Simulation summary

| Crystal | System | Functional | Remark | ¹⁷O C_Q [MHz] | EFG asymmetry parameter η |
|---|---|---|---|---|---|
| amorphous InGaZnO4 of low density (5.24 g/cm³) | O atom (neighbours Ga at 2.05 Å (which has 5 O), In at 2.16 Å (5 O), In at 2.21 Å (4 O), In at 2.23 Å (5 O); 2.44 Å from the defect) at an O vacancy (charge 0; the missing O was bonded to 2 In and 1 Ga; nearest metals In at 2.4 Å, In at 2.5 Å, Ga at 3.1 Å, Ga at 3.4 Å and In at 3.5 Å) | LAK on r2SCAN geometries | such values missed their lab check; a learned potential made the glass | 1.13 | 0.78 |